Simulation summary

With PBEsol on HSE06 geometries, we obtain for substitutional nitrogen next to substitutional nitrogen (N_C–N_C) in diamond (carbon) (charge +1, spin 1/2, about D3d symmetry, nucleus: C with 4 C at 1.53 to 1.54 Å, 2.92 Å from the atom with the most spin, mean of 6 alike) an A_iso(¹³C) of 1.06 MHz, an anisotropic ¹³C HFC A_aniso (A∥ = A_iso + 2A_aniso) of 0.49 MHz and a spin density integrated over the atom's Voronoi cell of 0.000 electrons.
With HSE06 hybrid DFT, we obtain for phosphorus on the carbon site next to scandium on the silicon site (P_C–Sc_Si) in 4H-silicon carbide (4H polytype, charge +1, spin 1/2, on the quasi-cubic site of C and the quasi-cubic site of Si, about Cs symmetry, nucleus: C with 3 Si at 1.86 to 1.91 Å and 1 Sc at 2.14 Å, with the most spin) an A_iso(¹³C) of 65.2 MHz, an anisotropic ¹³C HFC A_aniso (A∥ = A_iso + 2A_aniso) of 54.7 MHz, a spin density integrated over the atom's Voronoi cell of 0.578 electrons, an atomic s spin population ρs (PAW sphere) of 0.019 electrons and an atomic p spin population ρp (PAW sphere) of 0.310 electrons.